| crystal | space group | case | method | remark | first-peak true compressive stress of the perfect crystal [GPa] | compressive engineering strain at peak stress [%] |
|---|---|---|---|---|---|---|
| cobalt aluminide (CoAl) | Pm3̄m | under uniaxial compression along [110], all other stress components relaxed | RPBE | not checked against measurements | 25.0 | 12 |
| titanium aluminide (TiAl) | P4/mmm | L1_0 structure, uniaxial compression along [100], other stresses relaxed | PBEsol | not checked against measurements | 10.1 | 14 |